With r2SCAN, we obtain for monoclinic Sc3GaN4 in #12 a hole mass (harmonic mean over directions) of 0.468 m_e.
With HSE06@PBE, we obtain for a thin (110)-oriented layer of GaP (gallium phosphide) (about 10 Å thick) an ionization potential of 5.7 eV.
With r2SCAN, we obtain for orthorhombic Sc6AlInN8 in #25 a formation energy of -1.8 eV/atom.
With optB88-vdW, we obtain for an isolated sheet of 3R-Nb2CS2 (1 layer) (remark: doubtful) a work function of 5.9 eV.
Calculations on an isolated sheet of Sb2TeS2 with LDA yield a mean distance to the nearest neighbour of 2.657 Å, a height between the outermost atoms of 5.622 Å, a lattice constant a of 3.925 Å, a lattice constant b of 10.28 Å, a mean distance from Te to its 3 nearest neighbours of 3.018 Å and a mean distance from S to its 3 nearest neighbours of 2.640 Å.
With PBEsol+D3, we obtain for As_{S} (site 1 of 3) in rhombohedral ZnS (zinc sulfide) in #160 (1 in 12) (remark: doubtful: the moment doesn't fit the electron count, so bands are partly filled on this k-mesh) a calculated widest gap near the Fermi level of 1.841 eV and a calculated gap between filled and empty levels of 0.000 eV. In experiments on undoped ZnS (phase not stated), the band gap is 3.7 eV (bulk).
Calculations on the (001) facet of monoclinic HfTiO4 (hafnium titanate) in #12 (6.5 Å film) with PET-MAD-S 1.6 (machine-learned potential) yield a surface energy of 0.6 J/m2.
Calculations on monoclinic SnPtSSe3 in #6 with r2SCAN+D3(BJ) yield a lattice constant a of 5.695 Å, a lattice constant b of 3.735 Å, a lattice constant c of 6.437 Å and a β of the conventional cell of 91.47 °.